First-principles data

Compound  System  Theory  Remark  ⁶⁷Zn quadrupolar coupling constant C_Q [MHz]
zinc oxide (ZnO)  Ag_Zn-Si_Zn complex, charge +2, spin 1/2, about C1 symmetry, nucleus: Zn with 4 O at 1.96 to 1.98 Å, 3.1 Å from the atom with the most spin  DD-PBE0 on HSE06 geometries  the sign means little, as η is near 1  -5.46